According to r2SCAN+U, RbCuCoF6 (space group P1) has a maximum atomic magnetic moment μ_max of 3.06 Bohr magnetons, a spontaneous magnetization of 0.00 T and an E(lowest non-FM order) − E(FM) of -32 meV per magnetic atom.
According to r2SCAN+rVV10, orthorhombic CuFeSe4V (space group Imma) has a maximum atomic magnetic moment μ_max of 2.65 Bohr magnetons, a spontaneous magnetization of 0.35 T, a magnitude of the spin polarisation of the Fermi-level density of states of 78 % and an E(lowest non-FM order) − E(FM) of 10 meV per magnetic atom.
According to r2SCAN, trigonal NScZr (space group P3m1) has a maximum atomic magnetic moment μ_max of 0.11 Bohr magnetons, a spontaneous magnetization of 0.06 T and a magnitude of the spin polarisation of the Fermi-level density of states of 73 %.
At the r2SCAN level, orthorhombic B2CoFeNi2 (space group Fmm2) (remark: the magnetic order is undecided) shows a maximum atomic magnetic moment μ_max of 2.57 Bohr magnetons, a spontaneous magnetization of 0.93 T, a magnitude of the spin polarisation of the Fermi-level density of states of 55 % and an E(lowest non-FM order) − E(FM) of 3.8 meV per magnetic atom.
According to r2SCAN, monoclinic CoN5Ti2W (space group C2/m) (remark: the magnetic order is undecided) has a maximum atomic magnetic moment μ_max of 1.94 Bohr magnetons, a spontaneous magnetization of 0.08 T, a magnitude of the spin polarisation of the Fermi-level density of states of 41 % and an E(lowest non-FM order) − E(FM) of -16 meV per magnetic atom.
At the r2SCAN level, monoclinic Co3N5W (space group Cm) shows a maximum atomic magnetic moment μ_max of 2.27 Bohr magnetons, a spontaneous magnetization of 0.00 T, a magnitude of the spin polarisation of the Fermi-level density of states of 0.00 % and an E(lowest non-FM order) − E(FM) of -33 meV per magnetic atom.
At the r2SCAN level, rhombohedral KO18Ru3Sr5Ta2 (space group R3) shows a maximum atomic magnetic moment μ_max of 1.46 Bohr magnetons, a spontaneous magnetization of 0.00 T and an E(lowest non-FM order) − E(FM) of -54.3 meV per magnetic atom.
At the r2SCAN level, tetragonal Al2Mn (space group P4/mmm) shows a maximum atomic magnetic moment μ_max of 2.35 Bohr magnetons, a spontaneous magnetization of 0.00 T, a magnitude of the spin polarisation of the Fermi-level density of states of 0.00 % and an E(lowest non-FM order) − E(FM) of -41.7 meV per magnetic atom.